First-principles data

r2SCAN predicts that In replacing Pb in rhombohedral tetracesium lead hexabromide (on 1 of 4 sublattice sites) has an energy of substitution of 1.0 eV.

PBEsol gives Cd substituting for Ga in Ti4GaN2 (space group Cmcm) (1 in 6) an energy of substitution of 1.7 eV.

PBEsol predicts that S replacing As (site 1 of 2) in In3PAsSb (space group Pm) (on 1 of 4 sublattice sites) (remark: doubtful) has an energy of substitution of -0.2 eV.

PBEsol predicts that In replacing Ga in chalcopyrite silver gallium selenide (on 1 of 8 sublattice sites) has an energy of substitution of 0.2 eV.

HSE06 gives Ga replacing Cu in L11 PtCu (on 1 of 16 sublattice sites) (remark: doubtful: it includes the strain energy of another functional's geometry) an energy of substitution of -1.1 eV.

PBEsol predicts that Hf substituting for Ti in MgTi2Nb (space group P4/mmm) (1 in 16) has an energy of substitution of 0.1 eV.

PBEsol predicts that Ni replacing Sn in L12 Pt3Sn (on 1 of 8 sublattice sites) has an energy of substitution of 1.9 eV.

r2SCAN predicts that Y replacing Hf (3-fold site) in Hf4BiAsP2 (space group P-6m2) (on 1 of 16 sublattice sites) has an energy of substitution of -0.6 eV.

r2SCAN gives Ti replacing Ta (next to 2 Ir and 6 W) in Ta4W3Ir (space group Pmmm) (on 1 of 16 sublattice sites) an energy of substitution of -0.1 eV.

r2SCAN predicts that Cr replacing Cu (4-fold site) in Ba2Cu3O5 (space group C2/m) (on 1 of 15 sublattice sites) has an energy of substitution of -2.7 eV.

PET-OMAD-S (machine-learned potential) predicts that Pd replacing Sb in permingeatite (Cu3SbSe4) (on 1 of 4 sublattice sites) has an energy of substitution of 0.6 eV.

HSE06 gives Sn replacing Si (site 2 of 2) in Mg3Y2Si3N8 (space group Pm) (on 1 of 6 sublattice sites) an energy of substitution of 3.8 eV.

N12 predicts that Sn replacing In in Mg5Zn2In (space group Fmmm) (on 1 of 4 sublattice sites) (remark: doubtful: it includes the strain energy of another functional's geometry) has an energy of substitution of -0.2 eV.

HSE06 predicts that Br replacing Se in Cu2HgSnSe2Te2 (space group C2) (on 1 of 8 sublattice sites) (remark: doubtful: it includes the strain energy of another functional's geometry) has an energy of substitution of 0.5 eV.

OFR2 predicts that Ru replacing Pt in Pt2Al3 (space group P-3m1) (on 1 of 18 sublattice sites) (remark: doubtful: it includes the strain energy of another functional's geometry) has an energy of substitution of 1.3 eV.

optB88-vdW predicts that Al replacing As in ScPd5As (space group P4/mmm) (on 1 of 4 sublattice sites) (remark: doubtful: it includes the strain energy of another functional's geometry) has an energy of substitution of -1.2 eV.

HSE06 gives Zn replacing Al (site 2 of 2) in Ag3CuAl2 (space group P3m1) (on 1 of 8 sublattice sites) an energy of substitution of -0.1 eV.

r2SCAN+SOC predicts that Al replacing Ga in BaPd3Ga2 (space group P6/mmm) (on 1 of 12 sublattice sites) (remark: doubtful: it includes the strain energy of another functional's geometry) has an energy of substitution of -0.1 eV.

PET-OMat-S (machine-learned potential) gives Zr substituting for Nb (site 3 of 3) in 4H-NbSe2 (space group P-6m2) (1 in 12) (remark: doubtful: it includes the strain energy of another functional's geometry) an energy of substitution of -0.8 eV.

r2SCAN-L predicts that Ga substituting for Cd in CdHgTe2 (space group I-42d) (1 in 8) (remark: doubtful: it includes the strain energy of another functional's geometry) has an energy of substitution of 0.6 eV.

PET-OMat-S (machine-learned potential) predicts that La substituting for Mg (site 1 of 2) in MgCd2ZnO4 (space group Cm) (1 in 4) has an energy of substitution of -1.7 eV.

LDA predicts that Zn replacing Ga in AgGa2AsSe2 (space group I-4m2) (on 1 of 10 sublattice sites) (remark: doubtful: it includes the strain energy of another functional's geometry) has an energy of substitution of 0.3 eV.

r2SCAN predicts that Fe replacing vanadium (site 1 of 2) in V5RuGa2 (space group P-4m2) (on 1 of 20 sublattice sites) has an energy of substitution of 0.8 eV.

r2SCAN+rVV10 predicts that Co replacing Ga in Zn3GaO4 (space group I-42m) (on 1 of 4 sublattice sites) has an energy of substitution of 0.4 eV.

HSE06 gives W replacing Ir in L12 TiIr3 (on 1 of 24 sublattice sites) an energy of substitution of 1.2 eV.

PBEsol gives Pb replacing Ge in LT-TiPtGe (on 1 of 8 sublattice sites) an energy of substitution of 1.5 eV.

PET-OMAD-S (machine-learned potential) gives La replacing Y in Mg3Y3PdGa2 (space group P31m) (on 1 of 9 sublattice sites) an energy of substitution of 0.3 eV.

SOGGA gives As replacing Te (site 3 of 3) in Cd4ZnSe2Te3 (space group C2) (on 1 of 9 sublattice sites) (remark: doubtful: it includes the strain energy of another functional's geometry) an energy of substitution of 1.4 eV.

r2SCAN gives Ga substituting for Ge (site 4 of 6) in Ge3Si (space group P21/m) (1 in 24) an energy of substitution of 0.2 eV.

HSE06 gives Sc replacing Ca in CaMgSb (space group I4/mmm) (on 1 of 18 sublattice sites) an energy of substitution of 0.4 eV.

HSE06 predicts that Co substituting for Ir in ZrTaIr2 (space group P4/mmm) (1 in 16) has an energy of substitution of 1.7 eV.

r2SCAN predicts that Cd replacing Zn in CuZnAs (space group F-43m) (on 1 of 8 sublattice sites) has an energy of substitution of 0.3 eV.